| formula | symmetry | theory | remark | energy of mixing from FeIr2 and CoIr2 in the P-3m1 structure [meV/atom] |
|---|---|---|---|---|
| FeCo2Ir6 | P-31m, #162 | LDA | not the ground state; doubtful: it includes the strain energy of another functional's geometry | -5.968 |